regular Si–O bond near the interface between amorphous InGaZnO4 and amorphous SiO2 on top of it, 0.4 Å into the amorphous InGaZnO4 from interface 1, total charge 0, reaction: among the atoms of Si-O + a free H atom, a step that breaks In-O, In-O and Zn-O and forms In-O, Zn-O, Zn-O and O-H by HSE06 hybrid DFT (remark: one path at one site in one model; not checked against measurements) => energy of the initial state relative to the neutral site alone and a free H atom 0.50 eV